First-principles data

IrSi2 (C2/m) was studied in r2SCAN, where its volume equals 14.8 Å³/atom.
Within MACE-MPA-0 (machine-learned potential), B4CoCr4Ni (Pmmm) (periodic 1/1 multilayer) is found to have a formation energy of -0.37 eV/atom.
Within WC, delafossite CoO2Pt is found to have a density of states within about 0.4 eV of the Fermi level of 0.251 states/eV per atom.
Gd2VAsO8 (Pmma) (2 + 2 superlattice) was studied in PBEsol (remark: doubtful), where its hole mass (harmonic mean over directions) equals 2.307 m_e.
Within MACE-MPA-0 (machine-learned potential), AlRuTi (Pmmm) (periodic 1/1 multilayer) is found to have a formation energy of -0.55 eV/atom.
InNi4Y (F-43m) was studied in vdW-DF-cx (remark: doubtful: it includes the strain energy of another functional's geometry), where its formation energy equals -0.42 eV/atom.
Within HSE06, KNaNb2O6 (Pmma) (2 + 2 superlattice) is found to have a formation energy of -2.63 eV/atom.
Within LDA, Br3I3Rb2Zr (R3m) (periodic 1/1 multilayer) (remark: doubtful: it includes the strain energy of another functional's geometry) is found to have a formation energy of -1.70 eV/atom.
Co2MgNb (Fm-3m) was studied in r2SCAN, where its bulk modulus equals 157 GPa.
Within HSE06+D3, a two-dimensional structure of FI2La is found to have an ionization energy of 7.17 eV.
Within PBEsol, Y2Co3Ru3Ni4 (P6/mmm) (2 + 2 superlattice) is found to have a formation energy of -0.11 eV/atom.
Zr4Mn3Rh (P4/mmm) was studied in PBEsol, where its net magnetic moment equals 0.15 μB/atom.
Fe2C (Pnnm) was studied in HSE06, where its theoretical band gap equals 0.00 eV.
Within r2SCAN, AuSrZn (Pnma) is found to have a formation energy of -0.61 eV/atom.
tetragonal barium molybdate was studied in r2SCAN, where its formation energy equals -2.80 eV/atom. Measurements on it find a formation enthalpy of -373.8 kcal/mol (298 K).
Within PBEsol, Hf2Rh3 (I4/mmm) is found to have a volume of 16.2 Å³/atom.